Simulation summary

Compound & Space group & Case & Functional & Electron affinity (EA) [eV] \\
\hline
NaCl-type CsH & - & (110) surface plane, terminated by CsH over CsH, from the bulk band edges & hybrid DFT (HSE06) & 0.61 \\
Ba3SiO & #74 & (011) surface plane, terminated by half a layer of Ba over Si, from the bulk band edges & hybrid DFT (HSE06) & 2.33 \\